Calculated properties

## gas-phase ion-pair formation e⁻ + GaMe(SMe) → GaMe⁺ + SMe⁻ + e⁻
B2GP-PLYP-D3(BJ)//ωB97X-D3(BJ) results
remark: not checked against measurements
thermodynamic threshold energy at 0 K: 7.88 eV

## antipolar orthorhombic (Pbca) Hf0.75Zr0.25O2, stress-free, one quasi-random Hf24Zr8O64 cell
r2SCAN results
shortest axis of the pseudocubic unit cell: 5.016 Å
intermediate pseudocubic lattice parameter: 5.071 Å
max(a_pc, b_pc, c_pc): 5.239 Å

## F atom loss from gaseous CF3OCHF2 upon electron attachment, with rearrangement of the CF3OCHF⁻ fragment, parent molecule: difluoromethyl trifluoromethyl ether
PBE0-D3(BJ)//ωB97X-D3(BJ) results
remark: not checked against measurements
thermodynamic threshold energy at 0 K: 2.00 eV

## 2H-WS2 (space group P63/mmc), Mn interstitial
HSE06 results
remark: a lower state may be missing; may be too deep; less sure for a partly filled d or f shell; a less sure level; this method missed its lab check
(+/2+) level relative to the valence band maximum: 1.07 eV
(+/2+) level's depth below the conduction band minimum: 0.52 eV

## LaOs4B4 (space group P42/n), geometry optimized at the r²SCAN level
r2SCAN results
average Fermi velocity: 1.97 ×10⁵ m/s

## gas-phase reaction Lu(NMe2)3 → Lu(NMe2)2 + NMe2
a collision-limit estimate on ωB97M-V//PBE0-D3(BJ) results
remark: not checked against measurements
log10 of the upper limit to the high-pressure-limit rate constant (s⁻¹) at 200 °C: -18.0
log10 of the upper limit to the high-pressure-limit rate constant (s⁻¹) at 300 °C: -11.4
log10 of the upper limit to the high-pressure-limit rate constant (s⁻¹) at 400 °C: -6.8

## NiSi (space group Pnma), unsupported 1.17-nm-thick nanosheet with (010) faces, made, 7 atomic layers thick, top surface covered by an ordered hydrogen overlayer at 3.5 atoms nm⁻², T = 300 K, current ∥ [001]
PBEsol on rescaled r2SCAN geometries results
remark: not checked against measurements
width-normalised Sharvin conductance G_Sh/W: 5.46 G₀/nm
ballistic conductance per unit area: 0.363 ×10¹⁵ S/m²
ballistic conductance per area normalized to the bulk value: 0.710
relative conductivity σ/σ_bulk (constant-τ approximation, same τ for both): 0.381
ballistic conductance normalised by that of the bare film for the same transport direction: 0.794

## C54-TiSi2, Rh-on-Ti substitution
r2SCAN results
remark: not checked against measurements
relaxation volume: -4.2 Å³
dE_f/dε for biaxial strain in the (001) plane, tension positive: 68 meV/%
∂E_form/∂ε for [100] uniaxial loading with free lateral relaxation, tensile strain positive: 51 meV/%

## Rh(111) (clean surface), surface Rh atom (bonded to 9 Rh, and to O of the adsorbate; 0.1 Å above the adsorbate-free surface's top heavy atom; one of 3 alike) beside intact adsorbed O3, adsorbed at an areal density of 1.01/nm²
r2SCAN+rVV10 results
remark: at best metastable, as a reacted form is lower
min. Rh-Rh bond distance: 2.66 Å
max. Rh-Rh bond distance: 2.76 Å
Rh–O bond length to the adsorbate: 1.97 Å

## MgO (space group Fm-3m), Ce-on-Mg substitution, defect charge of +2
PBEsol (partly with r2SCAN force constants) + T-matrix results
remark: not checked against measurements; the defect's scattering is probably a little low; a weak resonance can come from the cell's size
phonon frequency at the scattering resonance: 3.9 THz

## a shorted capacitor of polar (Pca21) Hf0.5Zr0.5O2 (001) between B-ended ZrB2(0001) electrodes, 8 cation planes thick, ordered alloy, AlB2-type ZrB2 strained to fit the film, abrupt single-domain model, polarization counted from cubic fluorite
r2SCAN+rVV10 results
remark: not checked against measurements
minimum in-plane principal strain applied to the electrode to match the film (positive for tension): -4.6 %
higher principal misfit strain in the electrode fitted to the film (+ tensile, − compressive): -4.3 %

## otherwise H-covered 4H-SiC(0001), reaction C2H4(g) → C2H4* (addition to dangling bonds; one C atom bonds to each site) at two neighbouring top atoms (bare Si and bare Si), 0.98 nm² cell
r2SCAN+rVV10 results
remark: this method missed its lab check on barriers; a spin crossing wasn't calculated; no saddle was found
E_act, measured from the start of the reaction coordinate: 0.00 eV